When CsLa(CO3)2 (space group C2/c, #15) is calculated with r2SCAN meta-GGA, the electrons per atom (filled shells, C 2p) is 1.4, the band centre from the valence band top (filled shells, C 2p) is -5.75 eV, the electrons per atom (filled shells, O 2p) is 4.7 and the band centre from the valence band top (filled shells, O 2p) is -2.86 eV. When Mg5Zn4Al4 (space group I4/m, #87) is calculated with r2SCAN meta-GGA, the electrons per atom (filled shells, Zn 3d) is 10, the band centre from the Fermi level (filled shells, Zn 3d) is -7.87 eV, the electrons per atom (filled shells, Al 3p) is 2.9 and the band centre from the Fermi level (filled shells, Al 3p) is -3.89 eV. When Al2AsP (space group P-4m2) is calculated with r2SCAN meta-GGA, the electrons per atom (filled shells, Al 3p) is 1.7, the electrons per atom (filled shells, As 4s) is 1.4, the band centre from the valence band top (filled shells, As 4s) is -10.59 eV, the electrons per atom (filled shells, As 4p) is 3.9, the band centre from the valence band top (filled shells, As 4p) is -2.35 eV and the electrons per atom (filled shells, P 3p) is 4.0. When Cs3RbK2H6 (space group C2/m, #12) is calculated with r²SCAN+rVV10, the electrons per atom (filled shells, Cs 5p) is 6.0, the band centre from the valence band top (filled shells, Cs 5p) is -8.42 eV, the electrons per atom (filled shells, Rb 4p) is 6.0, the band centre from the valence band top (filled shells, Rb 4p) is -10.57 eV, the electrons per atom (filled shells, K 3p) is 6.0 and the band centre from the valence band top (filled shells, K 3p) is -13.27 eV. When Zr6TiNb (space group I4/mmm, #139) is calculated with r2SCAN meta-GGA, the electrons per atom (filled shells, Zr 4d) is 3.1, the band centre from the Fermi level (filled shells, Zr 4d) is -1.31 eV, the electrons per atom (filled shells, Ti 3d) is 2.8, the band centre from the Fermi level (filled shells, Ti 3d) is -1.09 eV, the electrons per atom (filled shells, Nb 4d) is 4.4 and the band centre from the Fermi level (filled shells, Nb 4d) is -1.41 eV. When Y4SiSbTe2 (space group P2/m) is calculated with r²SCAN+rVV10, the electrons per atom (filled shells, Sb 5p) is 3.9, the band centre from the Fermi level (filled shells, Sb 5p) is -2.86 eV, the electrons per atom (filled shells, Te 5s) is 1.6, the band centre from the Fermi level (filled shells, Te 5s) is -12.35 eV, the electrons per atom (filled shells, Te 5p) is 4.6 and the band centre from the Fermi level (filled shells, Te 5p) is -4.00 eV. We ran r2SCAN meta-GGA on Hf5Fe6Al (space group Immm, #71) and found that its electrons per atom (filled shells, Hf 5d) is 3.2, its band centre from the Fermi level (filled shells, Hf 5d) is -2.31 eV, its electrons per atom (filled shells, Fe 3d) is 7.0, its band centre from the Fermi level (filled shells, Fe 3d) is -1.40 eV, its electrons per atom (filled shells, Al 3p) is 2.4 and its band centre from the Fermi level (filled shells, Al 3p) is -3.10 eV. When Sr3Ag3Al2 (space group Pnma, #62) is calculated with r2SCAN meta-GGA, the electrons per atom (filled shells, Ag 4d) is 9.8, the band centre from the Fermi level (filled shells, Ag 4d) is -5.25 eV, the electrons per atom (filled shells, Al 3p) is 3.0 and the band centre from the Fermi level (filled shells, Al 3p) is -1.87 eV. When SrLaPt2 (space group P4/mmm) is calculated with r2SCAN meta-GGA, the electrons per atom (filled shells, La 5d) is 2.2, the band centre from the Fermi level (filled shells, La 5d) is -3.16 eV, the electrons per atom (filled shells, La 4f) is 0.2, the band centre from the Fermi level (filled shells, La 4f) is -2.72 eV, the electrons per atom (filled shells, Pt 5d) is 9.2 and the band centre from the Fermi level (filled shells, Pt 5d) is -2.99 eV. When Sc6GeAs2S3 (space group C2/m, #12) is calculated with r2SCAN meta-GGA, the electrons per atom (filled shells, As 4s) is 1.6, the band centre from the Fermi level (filled shells, As 4s) is -11.54 eV, the electrons per atom (filled shells, As 4p) is 4.1, the band centre from the Fermi level (filled shells, As 4p) is -3.35 eV, the electrons per atom (filled shells, S 3p) is 4.8 and the band centre from the Fermi level (filled shells, S 3p) is -5.22 eV. When Nb3Te2 (space group P21/m, #11) is calculated with r2SCAN meta-GGA, the electrons per atom (filled shells, Nb 4d) is 4.4, the band centre from the Fermi level (filled shells, Nb 4d) is -2.41 eV, the electrons per atom (filled shells, Te 5s) is 1.7, the band centre from the Fermi level (filled shells, Te 5s) is -12.66 eV, the electrons per atom (filled shells, Te 5p) is 4.1 and the band centre from the Fermi level (filled shells, Te 5p) is -4.49 eV. We ran r2SCAN meta-GGA on Ti5NbZn2 (space group I4/mmm, #139) and found that its electrons per atom (filled shells, Ti 3d) is 3.0, its band centre from the Fermi level (filled shells, Ti 3d) is -1.20 eV, its electrons per atom (filled shells, Nb 4d) is 4.7, its band centre from the Fermi level (filled shells, Nb 4d) is -1.42 eV, its electrons per atom (filled shells, Zn 3d) is 9.9 and its band centre from the Fermi level (filled shells, Zn 3d) is -7.13 eV. When La12Ni6Au (space group Im-3, #204) is calculated with r2SCAN meta-GGA, the electrons per atom (filled shells, Au 5d) is 9.6 and the band centre from the Fermi level (filled shells, Au 5d) is -4.29 eV. When KPbAsCl6 (space group P312, #149) is calculated with r²SCAN+rVV10, the electrons per atom (filled shells, K 3p) is 6.0, the band centre from the valence band top (filled shells, K 3p) is -11.87 eV, the electrons per atom (filled shells, Pb 6s) is 2.0, the band centre from the valence band top (filled shells, Pb 6s) is -5.83 eV, the electrons per atom (filled shells, Pb 6p) is 1.2 and the electrons per atom (filled shells, As 4s) is 2.0. We ran r2SCAN meta-GGA on TlMgF5 (space group C2/c, #15) and found that its electrons per atom (filled shells, Tl 6s) is 0.6, its band centre from the valence band top (filled shells, Tl 6s) is -4.39 eV, its electrons per atom (filled shells, Tl 6p) is 0.5, its band centre from the valence band top (filled shells, Tl 6p) is -2.17 eV, its electrons per atom (filled shells, F 2p) is 5.7 and its band centre from the valence band top (filled shells, F 2p) is -1.21 eV. When Ra2Zn2Sb2O (space group P63/mmc) is calculated with r²SCAN+rVV10, the electrons per atom (filled shells, O 2p) is 5.4 and the band centre from the valence band top (filled shells, O 2p) is -3.04 eV.